Calculated properties

At the LDA level, WTiS<sub>2</sub>Se<sub>2</sub> (P3m1) shows a density of electronic states g(E) within roughly 0.2 eV on either side of the Fermi level of 0.330 states/eV per atom.
According to r2SCAN, Mo<sub>3</sub>SSe<sub>5</sub> (Cm) (remark: doubtful) has an electron band mass of 0.63 m₀.
According to r2SCAN, ZrRu<sub>6</sub>Si<sub>5</sub> (Cmmm) has a volume of 13.1 Å^3/atom.
According to PBEsol, Ba3Tl2O6 (I4/mmm) has an E<sub>f</sub> of -1.85 eV atom⁻¹.
According to optB88-vdW, CoNiV<sub>4</sub>Se<sub>8</sub> (P-1) (at 10 GPa) has a computed band gap of 0.00 eV.
According to HSE06+BSE, KBe<sub>2</sub>F<sub>5</sub> (C2) (+1% strain applied along the [001] axis) has a binding energy of the lowest zero-momentum exciton of 2.111 eV, a photon energy of the first optically allowed exciton resonance of 7.362 eV and a RI at 589 nm (incl. excitons) of 1.376.
According to r2SCAN, TiVN<sub>2</sub> (R-3m) (biaxially strained by -2.25% in the (0001) plane) has a strain perpendicular to the (0001) plane of 1.850 %.
At the PET-OMat-S (machine-learned potential) level, Mo<sub>4</sub>ZrSTe<sub>9</sub> (Cm) (remark: doubtful: it includes the strain energy of another functional's geometry) shows an E<sub>f</sub> of -0.38 eV atom⁻¹.
At the PBEsol level, AgAu3In (C2/c) shows a density of electronic states g(E) within roughly 0.2 eV on either side of the Fermi level of 0.293 states/eV per atom, a modulus of rigidity (Hill average) of 23.40 GPa, an isotropic Young's modulus in the Voigt–Reuss–Hill (VRH) scheme of 66.41 GPa, a polycrystalline Poisson's ratio ν (Hill average) of 0.419, a speed of sound (longitudinal, polycrystalline) of 3.309 km/s and a polycrystalline transverse sound velocity of 1.236 km/s.
At the SevenNet-0 (machine-learned potential) level, Rh3Co13 (Cmm2) (+1% biaxial strain in the (010) plane) shows a volume of 11.5 Å^3/atom.
At the r²SCAN+rVV10 level, Yb<sub>3</sub>InC (Pm-3m) shows an E<sub>f</sub> of -0.20 eV atom⁻¹.
At the PET-MAD-S 1.6 (machine-learned potential) level, Ba<sub>2</sub>Pt<sub>2</sub>Pd<sub>2</sub>As<sub>3</sub> (I-4m2) shows an E<sub>f</sub> of -0.89 eV atom⁻¹.
At the r²SCAN+D3(BJ) level, ZrSe<sub>3</sub> (P2<sub>1</sub>/m) shows a median optical transition energy E<sub>med</sub> of 4.246 eV.
According to r2SCAN, MnAu<sub>6</sub>Ag<sub>2</sub> (C2/m) (biaxially strained by -2.4% in the (100) plane) has a cell length a of 9.493 Å, a b-axis lattice constant of 3.953 Å, a unit-cell edge length c of 8.545 Å, a theoretical density of 15.77 g/cc, a mean nearest-neighbour distance of 2.829 Å and a shortest Ag–neighbor distance in the first coordination shell of 2.851 Å.
According to PBEsol, Ni<sub>5</sub>Sn (C2/m) (ferromagnetic order) has a density of electronic states g(E) within roughly 0.4 eV on either side of the Fermi level of 1.478 states/eV per atom, a degree of spin polarisation around E<sub>F</sub> of -3.16 % and a maximum spin magnetic moment on a single atom of 0.045 Bohr magnetons.
According to r2SCAN, Zr<sub>5</sub>NiZn<sub>4</sub> (P4/mmm) (+1.6% biaxial strain parallel to (001), zero out-of-plane strain) has a mean nearest-neighbour distance of 2.875 Å, a shortest Ni–neighbor distance in the first coordination shell of 2.821 Å and a distance from Ni to its farthest first-shell neighbor of 2.821 Å.
At the LDA level, Mg<sub>2</sub>SnO<sub>4</sub> (C2/m) shows an electron band mass of 0.29 m₀.
According to EAM (force field), CoAg<sub>4</sub>Cu<sub>3</sub> (P3m1) has a volume of 14.7 Å^3/atom.
According to PET-OMAD-S (machine-learned potential), Ti<sub>3</sub>Pb (I4/mmm) has a single-crystal elastic constant C44 of 58.90 GPa and a polycrystalline Poisson's ratio ν (Hill average) of 0.323.
According to r2SCAN, Ag<sub>2</sub>CuF<sub>4</sub> (Cmce) (+1% biaxial strain parallel to (001), zero out-of-plane strain) has a mean nearest-neighbour distance of 2.038 Å, a shortest Ag–neighbor distance in the first coordination shell of 2.407 Å and a distance from Ag to its farthest first-shell neighbor of 2.524 Å.
At the PBEsol level, PdPtCu<sub>4</sub>Zn<sub>6</sub> (I4/mmm) shows a bulk elastic modulus of 150 GPa.
According to PET-OMat-S (machine-learned potential), Ta<sub>3</sub>TiC<sub>2</sub>Pb<sub>2</sub> (P3m1) (remark: without LO-TO splitting) has a top zone-centre optical mode of 630 cm^-1.
At the HSE12s level, HgIn<sub>7</sub> (Fm-3m) shows a computed band gap of 0.00 eV.
At the MS-B86bl level, ScGeIO<sub>6</sub> (P312) (remark: doubtful: the cell's symmetry or starting geometry may have kept it from a lower structure) shows a reciprocal of the direction-averaged inverse hole effective mass of 0.585 m₀ and a median optical transition energy E<sub>med</sub> of 6.518 eV.